Simulation summary

1. Ba8Mn8O21 in Pm: DFT-HSE06 calculated least direct gap 2.52 eV
2. RbSbF6 in R-3: DFT-HSE06 calculated least direct gap 7.77 eV, calculated band gap with spin-orbit coupling 7.75 eV, calculated least direct gap with spin-orbit coupling 7.77 eV
3. Cs2VCl3F in Immm: DFT-HSE06 calculated least direct gap 3.98 eV
4. SrVO3 in P21/m: GW (G0W0@r2SCAN) calculated least direct gap 2.26 eV, calculated band gap with spin-orbit coupling 2.25 eV, distance between the two spins' valence tops 2.95 eV, distance between the two spins' conduction bottoms 0.57 eV, quasiparticle weight at valence top 0.72, quasiparticle weight at conduction bottom 0.71